Simulation summary

InIrZrMg (space group No. 216); EV93; hole mass (harmonic mean over directions): 0.579 m_e
BiIrTi (space group No. 216); r2SCAN; bulk modulus: 152 GPa